Computed values

compound & symmetry & case & functional & remark & surface energy γ [J/m^2] \\
\hline
AsCl$_{5}$(2 0 1) slab & #129 & - & r2SCAN+rVV10 & perhaps lowered by a distortion & 0.1 \\
SiB$_{5}$C(0 1 0) slab & #8 & - & r2SCAN & - & 3.7 \\
AuRb(20$\bar{2}$3) slab & #194 & - & r2SCAN & perhaps lowered by a distortion & 0.1 \\
CoLaSi$_{2}$(0 6 1) slab & #63 & - & r2SCAN & - & 1.4 \\
AsF5 & P63/mmc & (11-21) surface & r2SCAN+rVV10 & - & 0.1 \\
TcBa$_{2}$O$_{4}$(0 0 1) slab & #139 & - & r2SCAN & - & 0.5 \\
AlRuMnZr$_{3}$O(1 1 0) slab & #216 & - & r2SCAN & - & 2.0 \\
RaGeF$_{6}$(2 1 0) slab & #216 & - & r2SCAN & - & 0.4 \\
ReHgCl$_{6}$(0001) slab & #146 & - & r2SCAN+rVV10 & - & 0.1 \\
Os$_{2}$MgO$_{6}$(1 1 0) slab & #136 & - & r2SCAN & - & 1.4 \\
Mn2Fe2AlB4 & Immm & (121) surface & PBEsol & - & 2.4 \\
Sc2Ir5SnB2 & P4/mbm & (311) surface & r2SCAN & - & 1.9 \\